Calculated properties

Within PBEsol, HfZr6N7 (R-3m, No. 166) (under 12 GPa pressure) is found to have a density of states within about 0.4 eV of the Fermi level of 0.310 states/eV per atom.
ordered Hg0.75Zn0.25Se0.75Te0.25 (Pm, No. 6) was studied in r2SCAN, where its volume equals 29.2 Å³/atom.
Hf2ZrNbS8 (P3m1) was studied in HSE06+D3(BJ) (remark: doubtful: it includes the strain energy of another functional's geometry), where its formation energy equals -1.65 eV/atom.
LiAuF2 (R-3m, No. 166) was studied in HSE06, where its density equals 8.159 g/cm³, its mean distance to the nearest neighbour equals 2.041 Å, its lattice constant a equals 3.029 Å, its lattice constant c equals 18.59 Å and its mean distance from the F site to its first shell of neighbours equals 2.037 Å.
Within r2SCAN+D3(BJ), HfZr3STe7 (P3m1) (at 4.5 GPa) is found to have a density of states within about 0.4 eV of the Fermi level of 0.283 states/eV per atom.
Within revTPSS, orthorhombic perovskite BaTiO3 (remark: doubtful) is found to have a hole mass (harmonic mean over directions) of 1.154 m_e.
LuHfNO2 (Imma) was studied in MACE-MPA-0 (machine-learned potential) (remark: without LO-TO splitting), where its highest zone-center phonon equals 739 cm-1.
Within PBEsol, FeCo2Ge4 (C2/m, No. 12) is found to have a formation energy of -0.18 eV/atom.
Within HSE06, ordered Zn0.2Hg0.8S (P3m1, No. 156) is found to have a computed band gap of 0.67 eV.
Within PET-OMat-S (machine-learned potential), PbCdTeSe (P4/mmm, No. 123) is found to have a shear modulus (Hill average) of 21.34 GPa, a Young's modulus (Hill average) of 54.66 GPa, an elastic constant C11 of 61.52 GPa, an elastic constant C12 of 37.19 GPa, an elastic constant C13 of 17.89 GPa and an elastic constant C33 of 107.5 GPa.
Within r2SCAN, In6AlAs2Bi5 (Cm, No. 8) is found to have a density of states within about 0.4 eV of the Fermi level of 0.069 states/eV per atom.
Sn2TiO4 (P42/mbc) was studied in r2SCAN, where its hole mass (harmonic mean over directions) equals 0.876 m_e.
cubic CsPbCl3 (Pm-3m) (+3% uniaxial strain along [110], other dimensions held) was studied in PBEsol, where its energy relative to the unstrained cell equals 3.286 meV/atom and its uniaxial stress, positive in tension equals 1.068 GPa.
Within PBEsol, PtPd3Ni4 (I4/mmm, No. 139) (-1.5% (001) biaxial strain) is found to have a strain normal to the (001) plane of 2.020 %.
Within WC, Fe2TlSe2 (I4/mmm, No. 139) is found to have a magnetic moment of 1.10 μB/atom.
Within PBEsol, Cs4WO5 (I4, No. 79) is found to have a static dielectric constant of 10.0.